First-principles data

crystal	space group	case	functional	remark	result
the reaction SiH3CH3* → SiH2CH3* + H* on Si-terminated PtSi(011) (axes b < a < c) precovered with 7.6 F per nm²	-	1.58 nm² cell	optB88-vdW//rev-vdW-DF2	not checked against measurements; the surface itself rearranges; the layer rearranges into a lower form than its reference; it may split as it lands; an adsorbed state may be short-lived; the layer has a lower arrangement that the search missed; may include a further rebuilding of the surface	ΔE of reaction with adsorbates at infinite separation 0.01 eV
indium zinc oxide (amorphous, 1 In per 3 Zn)	-	In atom (bonded to 5 O; 2.99 Å from the defect) at an O vacancy with one H 3.4 Å away (charge -1; as H on metal; the missing O was bonded to 3 In and 1 Zn; the metals nearest to the vacant site are In at 1.7 Å, Zn at 2.0 Å, Zn at 2.2 Å, Zn at 2.7 Å and Zn at 3.0 Å)	LAK on r²SCAN geometries	such values missed their lab check, which had only other elements; a learned potential made the glass; it may ionize in a larger cell; metals trap two of the electrons, and in HSE06 such forms are almost never as stable as charge +1	indium-115 quadrupolar coupling C_Q 173 MHz
amorphous oxide with a metal composition of In:Ga:Zn = 5:1:3	-	O atom (bonded to 3 In and 1 Zn at 2.00 to 2.42 Å), pristine, quenched model 6	HSE06 on r²SCAN geometries	such values missed their lab check; a learned potential made the glass	¹⁷O quadrupole coupling C_Q (eQV_zz/h) 2.68 MHz
gaseous Pt(CO)3(NMe3)	-	name: tricarbonyl(trimethylamine)platinum	r²SCAN-D4//ωB97X-D3(BJ)	not checked against measurements	vertical ionisation energy (VIE) 7.80 eV; adiabatic IP 7.37 eV; adiabatic electron affinity (AEA) with the anion as a loose complex of fragments 1.33 eV; vertical detachment energy of the anion (weakly bound fragments) 1.72 eV
Hf	P63/mmc	under (0001)[1-100] shear, all other stress components relaxed	DFT (r2SCAN)	-	strain perpendicular to the slip plane at a shear strain of 15.4% 1.0 %; strain perpendicular to the slip plane at a shear strain of 17.5% 1.3 %; strain perpendicular to the slip plane at a shear strain of 21% 2.3 %
indium gallium oxide (amorphous, 1 In per 1 Ga)	-	Ga atom (bonded to 5 O; 3.47 Å from the defect) at an O vacancy (charge 0; the missing O was bonded to 3 In and 1 Ga; nearest metals Ga at 1.5 Å, In at 2.0 Å, In at 2.4 Å, In at 2.5 Å and Ga at 3.5 Å)	LAK on r²SCAN geometries	such values missed their lab check; a learned potential made the glass	nuclear quadrupole coupling constant C_Q of ⁷¹Ga -11.5 MHz
Zn-substituted BAs (F-43m, B-site dopant fraction 6.25%, dopant concentration 2.3×10²¹ cm⁻³)	-	periodic charge-neutral doping, pristine r2SCAN lattice constants, SOC not included	LAK on r²SCAN geometries	not checked against measurements; the Fermi level is uncertain	distance of E_F below the VB edge 0.505 eV; CBM position above E_F 1.951 eV
monoclinic HfO2	-	Ca-H pair (Ca_Hf–H_i), total magnetic moment 1 μB for q = 0 and 0 μB for q = -1	DD-r²SCAN	one charge is never the lowest (negative U); the host also self-traps holes; from an extrapolated curve; such barriers missed their lab check, and real ones can be far lower	classical thermal barrier for hole capture from the 1D configuration-coordinate model, starting charge state -1 0.00 eV; hole capture barrier from Marcus theory (initial charge state -1) 0.01 eV